First-principles data

crystal, space group, method, remark, highest phonon wavenumber at q = 0 (without LO–TO splitting) [cm-1]
ScAlO3, R3c, rigid-ion Morse (force field), without LO-TO splitting, 827
PtPdSi₂, Pmc2₁, PET-OMAD-S (machine-learned potential), without LO-TO splitting, 391
InGaNAs, R3m, PET-OMat-S (machine-learned potential), without LO-TO splitting, 520
Mg3ZnIn2, P-62m, DFT (PBE), without LO-TO splitting, 222
VCrSe2, P-3m1, SevenNet-0 (machine-learned potential), not the ground state; without LO-TO splitting, 209
Ti₂TaAl₃, Pmmm, MACE-MPA-0 (machine-learned potential), without LO-TO splitting, 292
GeCu2O4, I-42m, MACE-MPA-0 (machine-learned potential), without LO-TO splitting, 623
TiMnGa₂, Pmmm, MACE-MPA-0 (machine-learned potential), without LO-TO splitting, 256
Ga₂AlAsSb₂, Imm2, DFT (PBEsol), without LO-TO splitting, 339
Fe₃Co₂Ni, Cmmm, MEAM (force field), doubtful: it relaxed to a cell whose proportions differ from the given one's by over 8%; without LO-TO splitting, 305
TlBiSSe, C2/m, DFT (PBE), without LO-TO splitting, 217
MgPbSeTe, R3m, PET-MAD-S 1.6 (machine-learned potential), without LO-TO splitting, 204
Ga₄AlPAs₄, Imm2, DFT (PBEsol), without LO-TO splitting, 412
Ti2SiGe, P-6m2, PET-OMat-S (machine-learned potential), without LO-TO splitting, 382
Cu2InAlO4, P-3m1, DFT (PBEsol), without LO-TO splitting, 753
TaNbN2, P-6m2, DFT (PBEsol), without LO-TO splitting, 618
RuRhCoAl₃, Amm2, MACE-MPA-0 (machine-learned potential), without LO-TO splitting, 348
PtPd₂Hg, C2/m, MACE-MPA-0 (machine-learned potential), without LO-TO splitting, 178
Ag₂CuAl, I4̄m2, PET-OMat-S (machine-learned potential), without LO-TO splitting, 215
W₆Mo, C2/m, PET-MAD-S 1.6 (machine-learned potential), without LO-TO splitting, 214
Cd3F2Br4, I4/mmm, SevenNet-l3i5+D3(BJ) (machine-learned potential), without LO-TO splitting, 451
Fe₂Co₄Ni, C2/m, PET-OMat-S (machine-learned potential), without LO-TO splitting, 271
Fe₃CoNi₂, C2/m, MEAM (force field), doubtful: it relaxed to a cell whose proportions differ from the given one's by over 8%; without LO-TO splitting, 275
IrCuAl3, P3m1, DFT (PBE), without LO-TO splitting, 367
HfZrCN, P3m1, SevenNet-l3i5 (machine-learned potential), without LO-TO splitting, 720
NiSeS, P21/c, PET-OMat-S (machine-learned potential), without LO-TO splitting, 371
SrLaBi, I4/mmm, PET-OMat-S (machine-learned potential), without LO-TO splitting, 106
Mn₂FeSn, Ama2, SevenNet-l3i5 (machine-learned potential), without LO-TO splitting, 261
W₂TiVO₈, Cmmm, DFT (PBE), doubtful; without LO-TO splitting, 742
Zn₄S₂SeTe, Cm, DFT (PBE), without LO-TO splitting, 295
WRuO4, Cmmm, PET-MAD-S 1.6 (machine-learned potential), without LO-TO splitting, 721
CdHgCl₄, C2/m, PET-OMat-S+D3(BJ) (machine-learned potential), without LO-TO splitting, 220